- isolated Cu adatom on Cu(100) biaxially compressed by 1.5%: DFT (PBEsol) (remark: the same calculation in r2SCAN+rVV10 missed its lab check on metal adatoms) E_ads (vs. isolated atom, negative = bound) -3.350 eV
- Cu monomer on Ru(0001) with a quarter of the first-layer atoms replaced by Co: DFT (PBEsol) (remark: the same calculation in r2SCAN+rVV10 missed its lab check on metal adatoms; the added element's arrangement is assumed) E_ads (vs. isolated atom, negative = bound) -3.613 eV